| compound | symmetry | theory | result | experiment |
|---|---|---|---|---|
| ammonia | P2₁3 | r²SCAN+rVV10 | crystal density 0.97 g/cm^3; formation energy with respect to competing phases -322 meV/atom; atomization energy per atom 3.32 eV per atom | density 0.81 g/cm³ (solid, 195 K) |
| NiAsO₃ | P3̄1m | HSE06 hybrid DFT | cell volume per atom 12.5 A^3/atom | - |
| Hf₅AgSn₃ | P6₃/mcm | DFT (PBEsol) | shear modulus 61 GPa; Young modulus 157 GPa | - |
| Al₄C₂SeS | R3m | derived from r²SCAN and from AFQMC on cohesion (with the RPA's size correction) | AFQMC cohesive energy density 0.308 eV/Å³ | - |